Tl₂Tc₃Se₆ (C2/c) by r²SCAN -> volume 24 Å³ per atom
Li₂RaBaH₆ (P4/mmm) by r²SCAN -> energy above competing phases 1 meV/atom
ZrTcP (P-62m) by PBEsol -> volume 15 Å³ per atom
MgInCl₃ (R-3) by HSE06 -> theoretical band gap 3.5 eV
Rh₃TlC (Pm-3m) by r²SCAN -> magnetic moment 0.0 μB per atom
BaScPd₂(001) slab (P4/nmm) by r²SCAN -> surface energy 0.2 J/m²
Li₂BaI₄ (Cccm) by r2SCAN+rVV10 -> theoretical band gap 4.1 eV
SrAlH₄Cl (Pmmn) by PBE -> formation energy -0.6 eV per atom
⅔ As + ⅓ H on Si(111) at +0.7% strain by HSE06 -> ionisation potential 5.42 eV, electron affinity 4.34 eV
TbAlCl₆ (R-3) by r2SCAN+rVV10 (remark: 4f moments left out) -> magnetic moment 0.0 μB per atom
Zr₂AlN MAX phase(10-10) slab by r2SCAN+rVV10 -> surface energy 2.1 J/m²
Nb-doped WS₂ (10^20.6 cm⁻³) grown at 675 °C with an anion share of 0.7 by r2SCAN -> log10 of the holes per cm³ 20.60, supersaturation 0.0604 eV
Sb(PO₄)F₂ (P4/n) by r2SCAN+rVV10 -> hole self-trapping energy 1.05 eV, depth of the self-trapped hole's level 2.59 eV
VNiPd₆ (Pm) by r²SCAN -> formation energy -0.1 eV per atom
half-Heusler MgCuSn(111) slab by learned potential, on a structure that it relaxed and DFT didn't -> adsorption energy of H by a learned potential, which relaxed the structure -0.31 eV, adsorption energy of CH3 by a learned potential, which relaxed the structure 0.37 eV, adsorption energy of H less that of CH3 by a learned potential, which relaxed the structure -0.67 eV
Au₃Pd/Ir(111) system at a strain of +1.5% and a temperature of 150 °C by PBE -> d-band centre -3.59 eV, lowest exchange energy with the second layer 0.85 eV, C-O stretch of atop CO 2068 cm⁻¹, desorption temperature 310 K